Computed values

Calculations on the Ti3Se4(10-10) [P63/m]/NaBr(110) [Fm-3m] contact, fit 2 with r2SCAN+rVV10 with HSE06 band edges (remark: this method failed a lab check: a barrier's change between two metals on one substrate) yield an n-type Schottky barrier height of 1.09 eV and a p-type Schottky barrier height of 4.25 eV.
Calculations on the HfO2(110) [Fm-3m]/ZrO2(110) [Fm-3m] interface, fit 2 with r2SCAN+rVV10 with HSE06 band edges yield a band offset VBM(HfO2) − VBM(ZrO2) of 0.0988 eV and a band offset CBM(HfO2) − CBM(ZrO2) of 0.536 eV.
Calculations on the In(101) [I4/mmm]/Ge(111) [Fd-3m] contact, fit 3 with r2SCAN+rVV10 with HSE06 band edges (remark: this method failed a lab check: a barrier's change between two metals on one substrate) yield an n-type Schottky barrier height of 0.613 eV and a p-type Schottky barrier height of 0.0575 eV. As measured, In on Ge has a Schottky barrier for electrons of 0.64 eV (300 K, n-type; average where reported values spread).
With HSE06 with spin–orbit coupling, we obtain for In0.5Ga0.5As/In0.4375Al0.5625As0.875Sb0.125 on InAs0.3125P0.6875(001) a band offset CBM(In0.4375Al0.5625As0.875Sb0.125) − CBM(In0.5Ga0.5As) of 0.571 eV, a band offset VBM(In0.5Ga0.5As) − VBM(In0.4375Al0.5625As0.875Sb0.125) of 0.151 eV, a calculated E_g(In0.5Ga0.5As) of 0.530 eV and a calculated E_g(In0.4375Al0.5625As0.875Sb0.125) of 1.25 eV.
Calculations on the Cu3Al(001) [Pmmn]/MgSiN2(120) [Pna21] contact with r2SCAN+rVV10 with HSE06 band edges (remark: this method failed a lab check: a barrier's change between two metals on one substrate) yield an n-type Schottky barrier height of 3.42 eV and a p-type Schottky barrier height of 2.17 eV.
With r2SCAN+rVV10 with HSE06 band edges, we obtain for Fm-3m MgO(100) on Ibam Ba2ZnAs2(010) a band offset VBM(MgO) − VBM(Ba2ZnAs2) of -3.31 eV and a band offset CBM(MgO) − CBM(Ba2ZnAs2) of 2.27 eV.
With r2SCAN, we obtain for Th3GeO4 [#166] a crystallographic density D_x of 9.65 g/cm^3, an E_hull (compound itself excluded from the hull) of 94 meV atom⁻¹ and a cohesive energy of 7.41 eV/atom.
Calculations on a film of SiO2(001) [P41212] on Zr3GeO8(001) [I-42m] with r2SCAN+rVV10 yield a work of interfacial separation of 2.83 J/m^2, a closest atomic contact across the interface of 1.65 Å and an interface dipole potential of 1.06 eV.
With r2SCAN+rVV10, we obtain for a film of CaO(100) [Fm-3m] on K3AuO(110) [Pm-3m], fit 2 a work of interfacial separation of 0.329 J/m^2, a closest atomic contact across the interface of 2.30 Å and an interface dipole potential of 1.76 eV.
With r2SCAN+rVV10, we obtain for a film of LiCl(100) [Fm-3m] on KF(100) [Fm-3m] a work of interfacial separation of 0.381 J/m^2, a closest atomic contact across the interface of 2.57 Å and an interface dipole potential of 2.44 eV.
With r2SCAN, we obtain for BeCa2N2 [#139] a mean atomic volume of 14.4 Å^3/atom.
With r2SCAN+rVV10, we obtain for a film of ZrTe2(0001) [P-3m1] on SnS2(0001) [P-3m1] a closest atomic contact across the interface of 3.58 Å and an interface dipole potential of -0.179 eV.